Simulation summary

Compound & Case & Functional & Remark & Normal component of the electric field within the film (negative if directed against the polarisation) [MV/cm] \\
\hline
orthorhombic (Pca2_1) HfO2(001) ferroelectric capacitor with N-terminated NbN(111) electrodes at zero bias & d = 8 cation planes, B1-phase NbN strained to be commensurate with the film, one domain, abrupt junctions, P referred to the cubic fluorite parent phase & TASK on r²SCAN+rVV10 geometries & not checked against measurements; an electrode reconstructed & 6.7 \\
wurtzite-type Al0.67Sc0.33N(0001) capacitor with N-terminated NbN(111) electrodes at zero bias & ferroelectric: 8 cation layers, single domain, ordering: zigzag minority-cation chains, electrodes: rock-salt NbN strained to the ferroelectric, interfaces: abrupt & LDA on r²SCAN+rVV10 geometries & not checked against measurements; the electrode is strained by up to 5.0%; an electrode reconstructed & -0.7 \\
tetragonal-phase (P4mm) PbTiO3(001) with SrO-terminated SrMoO3(001) top and bottom contacts shorted together & ferroelectric thickness 17 cation layers, TiO2 terminal planes, cubic perovskite SrMoO3 contacts strained to match the film, ideally abrupt interfaces, one domain & r²SCAN+rVV10 & not checked against measurements; sensitive to the k-mesh; carriers spilled into the film in r2SCAN+rVV10, so barriers and fields reflect a pinned band edge, not the interface & -3.5 \\
a shorted capacitor of polar (Pca21) Hf0.5Zr0.5O2 (001) between W(110) electrodes & 8 cation planes thick, ordered alloy, bcc W strained to fit the film, abrupt single-domain model, polarization counted from cubic fluorite, with Al in place of all the outermost cations and 1/2 O removed for each outermost cation at its top interface, polarized away from the top interface & RPBE on r²SCAN+rVV10 geometries & not checked against measurements & -2.4 \\